PBEsol on HSE06 geometries predicts that the N–Mg complex (N_O–Mg_Hf) in HfO4Zr (Pc) (polar orthorhombic phase, Hf and Zr in alternate (001) planes, charge +2, spin 1/2, on the O site with 2 Hf and 1 Zr at a mean 2.11 Å, about C1 symmetry, nucleus: O with 1 N at 1.36 Å, 2 Zr at 2.25 to 2.40 Å and 1 Mg at 2.33 Å, 1.36 Å from the atom with the most spin) has an isotropic ¹⁷O hyperfine constant A_iso of -9.84 MHz, an A_dip(¹⁷O) (A∥ = A_iso + 2A_dip) of -24.2 MHz, a ¹⁷O NQCC of -11.7 MHz and a net unpaired spin inside the atomic Voronoi polyhedron of 0.139 electrons.